{"compound": "wurtzite AlN", "space_group": "P6_3mc", "system": "point defect Pd(Al), charge-neutral, N↑ − N↓ = 3", "method": "r²SCAN", "distance from Pd to N (the 3 nearest N) [Å]": 2.09, "stretching force constant between Pd and N (the 3 nearest N) [eV/Å²]": 7.0, "distance from Pd to N (the 4th nearest N) [Å]": 2.11, "stretching force constant between Pd and N (the 4th nearest N) [eV/Å²]": 6.2}